Formula, Space group, System, Theory, Remark, Result
"the aqueous cleavage of the Zn-O bond of Zn(OH)(H2O)2-OGa(OH)2(H2O) (a cluster model of an oxide of In, Ga, Zn or Sn, such as IGZO or ITO) by H3PO4", -, "3 further explicit waters, etchant at 1 mol/L, a path on which the metal first binds the new group", ωB97M-V/SMD//B3LYP-D4, "this method missed its lab check; includes the metal's uptake of water; the metal may hold too few waters; forms with a further bridge, which can be much lower, were left out", "electronic energy of the pre-reaction complex with respect to the separated reactants -136.9 kJ mol⁻¹; Eel(TS1, Zn-O formation) − Eel(separated reactants) -109.0 kJ mol⁻¹; Eel(intermediate) − Eel(separated reactants) with the bond intact and a new non-H2O ligand on the metal -149.0 kJ mol⁻¹; electronic energy of TS2 (Zn-O bond cleavage) relative to the separated reactants -122.2 kJ mol⁻¹; electronic energy of the exit-channel complex relative to the separated-reactant asymptote -126.6 kJ mol⁻¹"
the gas-phase oxygen transfer Ru(chd)(CO)2 + N2O → RuO(chd)(CO)2 + N2, -, "chd: 1,3-cyclohexadiene", transition-state theory with Eckart tunneling on r2SCAN-D4//ωB97X-D3(BJ), the same calculation in ωB97M-V missed its lab check on rates; a lower saddle may exist, decadic logarithm of the reaction rate constant in cm³ per molecule per second at 100 °C in the high-pressure limit -27.0; decadic logarithm of the reaction rate constant in cm³ per molecule per second at 200 °C in the high-pressure limit -24.1; decadic logarithm of the reaction rate constant in cm³ per molecule per second at 300 °C in the high-pressure limit -22.2; decadic logarithm of the reaction rate constant in cm³ per molecule per second at 400 °C in the high-pressure limit -20.9
amorphous HfO2 with 6.7 OH per nm², -, "reaction [C2H5S]* + HfCl4 → Cl* + [C2H5S]HfCl3 at a full inhibitor layer of ethanethiol (bound by EtSH + OH* → C2H5S* + H2O; 3.3 per nm²), less one molecule per cell,, 1.19 nm² cell", ωB97M-V//r2SCAN+rVV10, "not checked against measurements; from a constrained structure, not a true saddle; one patch of a glass that a learned potential made; the true top may be higher", "transition-state level, with the zero of energy at the separated reactants -1.13 eV; ΔE‡ (from the adsorbed state) 1.21 eV"
zinc-blende aluminum phosphide, -, "C-on-P substitution (C_P), 1E20 defects/cc, defect charge -1, free-carrier scattering off", PBEsol (partly with r2SCAN force constants) + T-matrix and Boltzmann transport, the same calculation in r2SCAN missed its lab check on dopants that give free carriers; the defect's scattering is probably a little low, relative reduction in κph (300 K) 27 %; defect contribution to the thermal resistivity at 300 K 4.5 m K/kW
an isolated pair of neutral Mn and Rh atoms, -, "lowest electronic state found, relative to the separate atoms", scalar-relativistic MP2, "not checked against measurements; far from CCSD(T), as second order isn't enough", interaction energy at a separation of 1.3 Å 18.39 eV; interaction energy at a separation of 1.4 Å 8.649 eV
CHCOH adsorbed on the Ru (10-11) facet, -, -, RPBE//rev-vdW-DF2, the same calculation in rev-vdW-DF2 missed its lab check on binding energies, Gibbs free energy change on adsorption (harmonic) at 200 °C and 10 Pa -1.72 eV; Gibbs free energy change on adsorption (harmonic) at 300 °C and 10 Pa -1.44 eV; Gibbs free energy change on adsorption (harmonic) at 400 °C and 10 Pa -1.17 eV
cobalt disilicide (CoSi2), Fm-3m, "Al diffusion via vacancies, replacing silicon, with a silicon-site vacancy as its partner", RPBE on r2SCAN geometries, not checked against measurements; a structure wasn't relaxed in its final electronic state, impurity–vacancy binding energy (positive if attractive) 0.11 eV
the gas-phase dissociative ionization e⁻ + AsHBr2 → AsHBr⁺ + Br + 2 e⁻, -, -, ωB97M-V//ωB97X-D3(BJ), not checked against measurements, thermodynamic threshold energy at 0 K 11.23 eV
free-standing (101) slab of tetragonal (P42/nmc) ZrO2 with 6 cation layers, -, "indices referred to a 3.6 × 3.6 × 5.2 Å cell, clean surfaces, 2 Y substituting for Zr and 1 O vacancy per 45 Å² surface cell, dopants in the second cation layer from the surface", r2SCAN on r2SCAN+rVV10 geometries, the same calculation in r2SCAN+rVV10 missed its lab check; the doped film is only metastable with the dopants in the middle, segregation energy of Y dopants from mid-film sites (negative if energetically favourable) -0.440 eV per Y
perovskite compound SrTiO3, -, "epitaxial (111) film, 0% in-plane biaxial strain, P-1 symmetry, axes apc ≤ bpc ≤ cpc", DFT-LDA, the same calculation in r2SCAN+rVV10 missed its lab check; functionals disagree on whether it's polar; r2SCAN+rVV10 missed a lab check of how strain shifts anatase's soft mode; omits the quantum motion that keeps real SrTiO3 non-polar, soft TO mode frequency for E ∥ a 41 cm⁻¹; b-axis soft-mode frequency 41 cm⁻¹; soft-mode frequency along the c axis 81 cm⁻¹; a-axis soft-mode contribution normalized to the a-axis ionic dielectric constant 0.53; soft-mode dielectric strength normalised to the sum over all polar phonons (E ∥ b) 0.71; fraction of the c-axis ionic permittivity due to the soft mode 0.87
the gas-phase dissociative ionization e⁻ + SnMe3(NEt2) → SnMe3 + NEt2⁺ (rearranged) + 2 e⁻, -, -, r2SCAN-D4//ωB97X-D3(BJ), not checked against measurements, thermodynamic threshold energy at 0 K 7.65 eV
amorphous In-Ga mixed oxide with a molar In-to-Ga ratio of 1:1, -, "O atom (neighbours Ga at 1.84 Å (which has 4 O), Ga at 1.86 Å (4 O), In at 2.17 Å (5 O)), pristine, quenched model 3, 1 eV broadening, energies calibrated against the measured ZnO peak", r2SCAN with half a core hole, such values missed their lab check; a learned potential made the glass, O K-edge absorption onset at a cross section of 0.25 Mb 532.42 eV; absorption-weighted mean photon energy ⟨E⟩ at the O K edge from 528 to 548 eV 538.97 eV; position of the 1st of 2 absorption peaks at the O K edge 534.8 eV; photon energy of O K-edge absorption peak 2 of 2 538.1 eV